Simulation summary

Within hybrid DFT (HSE06), monoclinic Sr2ScIrO6 (C2/m, monoclinic) is found to have a maximum magnitude of the atomic-sphere moment μ(Ir) of 0.92 μB and a maximum magnitude of the atomic-sphere moment μ(O) of 0.12 μB.
monoclinic Y4S3 (C2/m, monoclinic) was studied in DFT (r2SCAN), where its ω_p equals 2.92 eV, its rms electron group velocity at E_F equals 4.08 ×10⁵ m/s, its interconnect figure of merit ρλ equals 24.8 ×10⁻¹⁶ Ω m², its ω_p,min equals 2.49 eV, its plasma frequency along the direction where it is highest equals 3.31 eV and its figure of merit ρλ along the optimal transport axis equals 20.7 ×10⁻¹⁶ Ω m².
Within hybrid DFT (HSE06), Sc(SH)S (Cmc21) is found to have a calculated minimum vertical gap between the valence and conduction bands of 2.84 eV and a bandgap calculated with spin–orbit coupling (SOC) of 2.28 eV.
triclinic Sr4PbPt4O11 (P-1, triclinic) was studied in r2SCAN + spin-orbit coupling, where its energy separation of the spin-split valence bands equals 0.00 meV, its valence-band spin-splitting constant equals 0.00 eV Å, its conduction-band spin splitting equals 0.00 meV and its spin-splitting strength α in the conduction band equals 0.00 eV Å.